Simulation summary

Compound & Case & Theory & Remark & Result \\
\hline
clean Ru(0001) & reaction HfCl4 → HfCl3* + Cl* at a full inhibitor layer of butanoic acid (bound by nPrCOOH → C4H7O2* + ½ H2; 6.3 per nm²), less one molecule per cell,, 1.57 nm² periodic slab, gas held at 10 Pa & transition-state theory on r2SCAN+rVV10 & not checked against measurements; from a constrained structure, not a true saddle; includes a rearrangement of the surface; the inhibitors move aside, over an unknown barrier; the top may be a constrained point on the way into the layer; with estimated vibrations & log10 of the net rate per site in s⁻¹, ignoring competing reactions (150 °C) -5.9; log10 of the net rate per site in s⁻¹, ignoring competing reactions (250 °C) -4.9; log10 of the net rate per site in s⁻¹, ignoring competing reactions (350 °C) -4.2 \\
non-crystalline SiO$_{2}$ with 4.1 surface OH groups per square nanometer & reaction O-[C3H9Si]* + Si2Cl6 → O-Si(SiCl3)Cl2* + [C3H9Si]Cl at a full inhibitor layer of (dimethylamino)trimethylsilane (bound by SiMe3(NMe2) + H* → SiC3H9* + C2H7N; 2.8 per nm²), 1.45 nm² periodic slab, gas held at 10 Pa & transition-state theory on HSE06-D3(BJ)//r2SCAN+rVV10 & not checked against measurements; an unconfirmed saddle; one patch of a glass that a learned potential made; the slab has a lower form; with estimated vibrations & log10 of the net rate per site in s⁻¹, ignoring competing reactions (250 °C) -17.5; log10 of the net rate per site in s⁻¹, ignoring competing reactions (400 °C) -14.0; log10 of the net rate per site in s⁻¹, ignoring competing reactions (550 °C) -11.7 \\
amorphous Al2O3 with 7.2 OH per nm² & reaction Mo(MeCp)(CO)2(NO) → Mo(MeCp)(CO)(NO)* + CO (Mo(MeCp)(CO)2(NO) = dicarbonyl(methylcyclopentadienyl)(nitrosyl)molybdenum) at a full inhibitor layer of acetic acid (bound by AcOH + OH* → C2H3O2* + H2O; 5.4 per nm²), less one molecule per cell,, 1.11 nm² cell, gas at 10 Pa & transition-state theory on ωB97M-V//r2SCAN+rVV10 & not checked against measurements; one patch of a glass that a learned potential made; the reference layer relaxed to a lower form; the slab has a lower form; with estimated vibrations & log10 of the net rate per site in s⁻¹, ignoring competing reactions (150 °C) -24.6; log10 of the net rate per site in s⁻¹, ignoring competing reactions (250 °C) -20.5; log10 of the net rate per site in s⁻¹, ignoring competing reactions (350 °C) -17.6 \\
a-Si$_{3}$N$_{4}$ with 4.3 NH$_{2}$/nm² and 4.3 NH/nm² & reaction N-H* + MoCl5 → N-MoCl4* + HCl at a full inhibitor layer of benzenethiol (bound by PhSH + NH2* → C6H5S* + NH3; 3.4 per nm²), less one molecule per cell,, 1.16 nm² periodic slab, gas held at 10 Pa & transition-state theory on HSE06-D3(BJ)//r2SCAN+rVV10 & not checked against measurements; from a constrained structure, not a true saddle; its edge-sharing tetrahedra may be unusually reactive; one patch of a glass that a learned potential made; the slab has a lower form; with estimated vibrations & log10 of the net rate per site in s⁻¹, ignoring competing reactions (250 °C) 4.1; log10 of the net rate per site in s⁻¹, ignoring competing reactions (400 °C) 4.1; log10 of the net rate per site in s⁻¹, ignoring competing reactions (550 °C) 3.8 \\
clean W(110) & reaction Mo(PhEt)2 → C16H19Mo* + H* (by C-H scission; Mo(PhEt)2 = bis(ethylbenzene)molybdenum) at a full inhibitor layer of butylphosphonic acid (bound by BuPO3H2 → PC4H10O3* + ½ H2; 5.4 per nm²), 1.48 nm² periodic slab, gas held at 10 Pa & transition-state theory on rev-vdW-DF2//r2SCAN+rVV10 & not checked against measurements; from a constrained structure, not a true saddle; the final products' energy is unknown; with estimated vibrations & log10 of the net rate per site in s⁻¹, ignoring competing reactions (150 °C) -81.2; log10 of the net rate per site in s⁻¹, ignoring competing reactions (250 °C) -66.3; log10 of the net rate per site in s⁻¹, ignoring competing reactions (350 °C) -56.1 \\
Si0.5Ge0.5(100)-(2×1), with one Cl on each dimer atom & reaction Ge2H6 → GeH2(GeH3)* + H*, 1.22 nm² cell, gas at 10 Pa & transition-state theory on r2SCAN+rVV10 & this method missed its lab check on sticking probabilities; a lower, reacted state exists; one random arrangement of the alloy; the product can fall back, so it assumes a further step that takes 1 s; with estimated vibrations & log10 of the net rate per site in s⁻¹, ignoring competing reactions (150 °C) -17.3; log10 of the net rate per site in s⁻¹, ignoring competing reactions (250 °C) -15.0; log10 of the net rate per site in s⁻¹, ignoring competing reactions (350 °C) -14.7; log10 of the net rate per site in s⁻¹, ignoring competing reactions (450 °C) -14.4 \\
bare Mo(110) & reaction [C4H7O]* + HfCl4 → Cl* + [C4H7O]HfCl3* at a full inhibitor layer of butanal (bound by butanal → C4H7O* + ½ H2; 5.9 per nm²), less one molecule per cell,, 1.54 nm² cell, gas at 10 Pa & transition-state theory on optB88-vdW//r2SCAN+rVV10 & not checked against measurements; an inhibitor lifts off the surface, over an unknown barrier; an unconfirmed saddle; includes a rearrangement of the surface; the product can fall back, so it assumes a further step that takes 1 s; the top may be a constrained point on the way into the layer; with estimated vibrations & log10 of the net rate per site in s⁻¹, ignoring competing reactions (150 °C) -8.3; log10 of the net rate per site in s⁻¹, ignoring competing reactions (250 °C) -9.2; log10 of the net rate per site in s⁻¹, ignoring competing reactions (350 °C) -9.9 \\
non-crystalline Ta$_{2}$O$_{5}$ with 4.7 surface OH groups per square nanometer & reaction O-H* + Ru(tmm)(CO)3 → O-Ru(CO)3(tmm·H)* (Ru(tmm)(CO)3 = tricarbonyl(trimethylenemethane)ruthenium) at a full inhibitor layer of acetylacetone (enol) (bound by Hacac + OH* → C5H7O2* + H2O; 3.1 per nm²), 1.27 nm² periodic slab, gas held at 10 Pa & transition-state theory on ωB97M-V//r2SCAN+rVV10 & not checked against measurements; one patch of a glass that a learned potential made; the product can fall back, so it assumes a further step that takes 1 s; the slab has a lower form; with estimated vibrations & log10 of the net rate per site in s⁻¹, ignoring competing reactions (150 °C) -14.8; log10 of the net rate per site in s⁻¹, ignoring competing reactions (250 °C) -14.5; log10 of the net rate per site in s⁻¹, ignoring competing reactions (350 °C) -14.4 \\
Cl-terminated Si(100)-(2×1), one Cl per surface dimer atom & reaction PH3 → PH2* + H* (opening one of the surface's Si-Si bonds), 1.18 nm² periodic slab, gas held at 10 Pa & transition-state theory on HSE06-D3(BJ)//r2SCAN+rVV10 & r2SCAN+rVV10 missed its lab check on sticking probabilities; the product can fall back, so it assumes a further step that takes 1 s; with estimated vibrations & log10 of the net rate per site in s⁻¹, ignoring competing reactions (150 °C) -18.1; log10 of the net rate per site in s⁻¹, ignoring competing reactions (250 °C) -16.2; log10 of the net rate per site in s⁻¹, ignoring competing reactions (350 °C) -15.7; log10 of the net rate per site in s⁻¹, ignoring competing reactions (450 °C) -15.3 \\
non-crystalline HfO$_{2}$ with 6.7 surface OH groups per square nanometer & reaction butanal → C4H7O* + H* (as an enolate), 1.19 nm² periodic slab, gas held at 10 Pa & transition-state theory on HSE06-D3(BJ)//r2SCAN+rVV10 & r2SCAN+rVV10 missed its lab check on sticking probabilities; a by-product's leaving isn't counted; one patch of a glass that a learned potential made; the product can fall back, so it assumes a further step that takes 1 s & log10 of the net rate per site in s⁻¹, ignoring competing reactions (150 °C) -2.3; log10 of the net rate per site in s⁻¹, ignoring competing reactions (250 °C) -4.2; log10 of the net rate per site in s⁻¹, ignoring competing reactions (350 °C) -5.7; log10 of the net rate per site in s⁻¹, ignoring competing reactions (450 °C) -6.8 \\
adsorbate-free (111) surface of CoSi$_{2}$ whose outermost trilayer is Si-Co-Si & reaction H2 → H* + H*, 1.10 nm² periodic slab, gas held at 10 Pa & transition-state theory on rev-vdW-DF2//r2SCAN+rVV10 & r2SCAN+rVV10 missed its lab check on barriers; assumes that the H is carried off & log10 of the net rate per site in s⁻¹, ignoring competing reactions (150 °C) -0.5; log10 of the net rate per site in s⁻¹, ignoring competing reactions (250 °C) 0.6; log10 of the net rate per site in s⁻¹, ignoring competing reactions (350 °C) 1.3; log10 of the net rate per site in s⁻¹, ignoring competing reactions (450 °C) 1.8 \\
H-terminated Ge(100)-(2×1), one H per surface dimer atom & reaction GeCl4 → GeCl3* + Cl*, 1.28 nm² periodic slab, gas held at 10 Pa & transition-state theory on optB88-vdW//r2SCAN+rVV10 & r2SCAN+rVV10 missed its lab check on sticking probabilities; from a constrained structure, not a true saddle; the product can fall back, so it assumes a further step that takes 1 s; with estimated vibrations & log10 of the net rate per site in s⁻¹, ignoring competing reactions (150 °C) -3.8; log10 of the net rate per site in s⁻¹, ignoring competing reactions (250 °C) -3.7; log10 of the net rate per site in s⁻¹, ignoring competing reactions (350 °C) -5.0; log10 of the net rate per site in s⁻¹, ignoring competing reactions (450 °C) -5.9 \\
OH-terminated a-MoO$_{3}$ (4.1 OH/nm²) as a model for molybdenum native oxide & reaction O-[C3H9Si]* + MoO2Cl2 → O-MoOCl2(O[C3H9Si])* at a full inhibitor layer of (dimethylamino)trimethylsilane (bound by SiMe3(NMe2) + H* → SiC3H9* + C2H7N; 2.7 per nm²), less one molecule per cell,, 1.46 nm² periodic slab, gas held at 10 Pa & transition-state theory on HSE06-D3(BJ)//r2SCAN+rVV10 & not checked against measurements; from a constrained structure, not a true saddle; one patch of a glass that a learned potential made; the product can fall back, so it assumes a further step that takes 1 s; with estimated vibrations & log10 of the net rate per site in s⁻¹, ignoring competing reactions (250 °C) -16.1; log10 of the net rate per site in s⁻¹, ignoring competing reactions (400 °C) -14.8; log10 of the net rate per site in s⁻¹, ignoring competing reactions (550 °C) -14.7 \\
clean TiN (100) facet & reaction Mo(PhEt)2 → C16H19Mo* + H* (by C-H scission, on the surface's metal atoms; Mo(PhEt)2 = bis(ethylbenzene)molybdenum) at a full inhibitor layer of pyridine (bound by pyridine → C5H4N* + ½ H2; 4.5 per nm²), less one molecule per cell,, 1.78 nm² periodic slab, gas held at 10 Pa & transition-state theory on rev-vdW-DF2//r2SCAN+rVV10 & not checked against measurements; a structure isn't fully relaxed; an unconfirmed saddle; assumes that the H is carried off; other bonds change too; with estimated vibrations & log10 of the net rate per site in s⁻¹, ignoring competing reactions (150 °C) -19.4; log10 of the net rate per site in s⁻¹, ignoring competing reactions (250 °C) -16.0; log10 of the net rate per site in s⁻¹, ignoring competing reactions (350 °C) -13.7 \\
Cu native-oxide surrogate, Cu$_{2}$O(100) with 5.6 bridging OH per square nanometer & reaction Ta(NMe2)5 → Ta(NMe2)4* + NMe2* (with further changes of bonds; Ta(NMe2)5 = pentakis(dimethylamido)tantalum), 1.43 nm² periodic slab, gas held at 10 Pa & transition-state theory on r2SCAN+rVV10 & this method missed its lab check on sticking probabilities; other bonds change too; the product can fall back, so it assumes a further step that takes 1 s; the saddle may be that of another motion; with estimated vibrations & log10 of the net rate per site in s⁻¹, ignoring competing reactions (150 °C) 2.8; log10 of the net rate per site in s⁻¹, ignoring competing reactions (250 °C) 1.5; log10 of the net rate per site in s⁻¹, ignoring competing reactions (350 °C) -0.6; log10 of the net rate per site in s⁻¹, ignoring competing reactions (450 °C) -2.9 \\
non-crystalline TiO$_{2}$ with 4.1 surface OH groups per square nanometer & reaction MoCl5 → MoCl4* + Cl* at a full inhibitor layer of acetylacetone (enol) (bound by Hacac + OH* → C5H7O2* + H2O; 2.0 per nm²), 1.46 nm² periodic slab, gas held at 10 Pa & transition-state theory on r2SCAN+rVV10 & not checked against measurements; from a constrained structure, not a true saddle; in the adsorbed product the ligand only bridges to the surface; one patch of a glass that a learned potential made; the product can fall back, so it assumes a further step that takes 1 s; the top may be a constrained point on the way into the layer; with estimated vibrations & log10 of the net rate per site in s⁻¹, ignoring competing reactions (250 °C) -2.8; log10 of the net rate per site in s⁻¹, ignoring competing reactions (400 °C) -5.3; log10 of the net rate per site in s⁻¹, ignoring competing reactions (550 °C) -6.9 \\
clean Cu(111) & reaction Ta(NMe2)5 → C10H29N5Ta* + H* (by C-H scission; Ta(NMe2)5 = pentakis(dimethylamido)tantalum) at a full inhibitor layer of acetic acid (bound by AcOH → C2H3O2* + ½ H2; 6.7 per nm²), less one molecule per cell,, 1.48 nm² periodic slab, gas held at 10 Pa & transition-state theory on rev-vdW-DF2//r2SCAN+rVV10 & not checked against measurements; assumes that the H is carried off; the inhibitors move aside, over an unknown barrier; with estimated vibrations & log10 of the net rate per site in s⁻¹, ignoring competing reactions (150 °C) -16.4; log10 of the net rate per site in s⁻¹, ignoring competing reactions (250 °C) -13.6; log10 of the net rate per site in s⁻¹, ignoring competing reactions (350 °C) -11.7 \\